We ran r2SCAN on the (100) surface of EuMgPb in Pnma (ending in Eu over Mg) and found that its vertical relaxation of surface europium (negative towards the centre of the slab) is -0.19 Å.
When a (101)-oriented GdPd₂Si surface in Pnma (Gd-terminated, with Gd and Pd₂Si beneath) is calculated with r2SCAN, the vertical relaxation of surface gadolinium (negative towards the centre of the slab) is -0.15 Å.
When a (011̄8)-oriented CaVO₃ surface in R3̄c (O-terminated, with CaVO beneath) is calculated with r2SCAN, the vertical relaxation of surface oxygen (negative towards the centre of the slab) is 0.47 Å.
We ran r2SCAN on the (111) surface of B2 YbZn in Pm-3m (ending in half a plane of Zn over Yb) and found that its vertical relaxation of surface zinc (negative towards the centre of the slab) is -0.34 Å.
We ran r2SCAN on a (100)-oriented BaP₈ surface in P1̄ (P-terminated, with P beneath) and found that its vertical relaxation of surface phosphorus (negative towards the centre of the slab) is -0.73 Å.
We ran r2SCAN on a (0001)-oriented Hf₃TaC₄ surface in R3̄m (terminated by a half-occupied layer of Ta, with C beneath) and found that its vertical relaxation of surface tantalum (negative towards the centre of the slab) is -0.29 Å.
We ran r2SCAN on a (101̄0)-oriented Ba₃MnN₃ surface in P6₃/m (Ba-terminated, with N beneath) and found that its vertical relaxation of surface barium (negative towards the centre of the slab) is -0.19 Å.
We ran r²SCAN+rVV10 on a (100)-oriented Bi₂OS₂ surface in C2/m (S-terminated, with Bi beneath) and found that its vertical relaxation of surface sulfur (negative towards the centre of the slab) is -0.03 Å.